Simulation summary

formula, space group, functional, result
AgMg2InS4(100), "Pmn2_1, orthorhombic", r2SCAN meta-GGA, surface energy 0.55 J m-2
La3Ni3Sn, "P6_3/m, hexagonal", r2SCAN meta-GGA, ΔEf -0.47 eV per atom
Pd4Zn3Al, "I4/mmm, tetragonal", r2SCAN meta-GGA, ΔEf -0.66 eV per atom
In4Se3S2, "P2_1/m, monoclinic", r2SCAN+rVV10, ΔEf -0.64 eV per atom